{"compound": "ordered MnS0.5Te0.5", "space_group": "No. 8", "method": "PBE", "⟨dNN⟩ (Mn site, 4-fold coordination) [Å]": 2.602}